{"formula": "bare (0001) face of ruthenium", "case": "reaction HfCp(NMe2)3 → C11H22HfN3* + H* (by C-H scission; HfCp(NMe2)3 = (cyclopentadienyl)tris(dimethylamido)hafnium) at a full inhibitor layer of 1,2,4-triazole (bound by triazole → C2H3N3*; 3.8 per nm²), supercell area of 1.57 nm²", "xc": "r2SCAN+rVV10", "atoms-in-molecules (AIM) charge of the reacting Ru atom at the transition state [e]": 0.09, "atoms-in-molecules (AIM) charge of the reacting C atom at the transition state [e]": 0.33, "atoms-in-molecules (AIM) charge of the reacting H atom at the transition state [e]": -0.16}